In experiments on SiC (alpha, wurtzite, P63mc), the density is 3.21 g/cm³ (300 K). SiC [#156] was studied in GGA-PBE, where its lattice parameter a equals 3.093 Å, its c-axis length equals 12.65 Å, its ρ equals 3.175 g/cc, its average nearest-neighbour interatomic distance equals 1.894 Å, its shortest Si nearest-neighbour distance equals 1.893 Å and its longest Si bond length in the first coordination shell equals 1.903 Å. Zr2CoNaF11 [#12] was studied in PBE+U, where its computed band gap equals 3.56 eV. HfSeTe [#187] ((0001) in-plane biaxial strain of -1.5%) was studied in rev-vdW-DF2, where its DOS within ~0.2 eV of E_F equals 0.375 states/eV per atom. Cd2SrS3 [#65] was studied in PET-MAD-S 1.6 (machine-learned potential) (remark: without LO-TO splitting), where its highest phonon wavenumber at q = 0 (without LO–TO splitting) equals 304 cm⁻¹. Zn2SSe [#115] (-1.5% strain applied along the [100] axis) was studied in SevenNet-l3i5 (machine-learned potential), where its strain energy equals 1.126 meV atom⁻¹ and its uniaxial stress σ (positive in tension) equals -1.099 GPa. Zn3LaSi2 [#191] (starting from the P63/mcm structure) was studied in r²SCAN, where its DOS within ~0.4 eV of E_F equals 0.435 states/eV per atom and its energy relative to the P6/mmm phase equals 4.93 meV atom⁻¹. Within SevenNet-l3i5+D3(BJ) (machine-learned potential), InSc5N6 [#10] is found to have a G_VRH of 126.5 GPa and a VRH-averaged elastic modulus E of 314.2 GPa. SrCaTi2O6 [Cmcm] (-0.75% biaxial strain in the (010) plane) was studied in rigid-ion Morse (force field), where its strain energy equals 1.025 meV atom⁻¹ and its average in-plane normal stress (+ tensile, − compressive) equals -1.873 GPa.